DFT results

At the DFT-r2SCAN level, orthorhombic CoGa₂Ni in Cmcm, No. 63 shows a (ρλ)_max (worst transport axis) of 11.9 ×10⁻¹⁶ Ω m² and a spin polarisation of the current of 67 %.